Crystal & Symmetry & Case & Functional & Result & measured \\
\hline
scheelite-type MoCaO$_{4}$ & #88 & without spin polarization & DFT (r2SCAN) & density 4.27 g/cc; atomization energy per atom 5.93 eV atom⁻¹ & MoCaO4 (I41/a): density 4.35 g/cm³ \\
intermetallic Zr$_{5}$Hg$_{3}$ & #123 & - & DFT (r2SCAN) & volume per atom 21.9 A^3/atom & - \\